{"formula": "Ni7Pd5 (001)", "sg": "C2/m, monoclinic", "xc": "BEEF-vdW, on RPBE's structures", "adsorption energy of O by BEEF-vdW [eV]": 0.04, "adsorption energy of C by BEEF-vdW [eV]": 1.86, "adsorption energy of C less that of O by BEEF-vdW [eV]": 1.82}
{"formula": "PdTi4Te8 (0001)", "sg": "P-3m1, trigonal", "case": "slab: large", "xc": "BEEF-vdW, on RPBE's structures", "adsorption energy of O by BEEF-vdW [eV]": -0.38}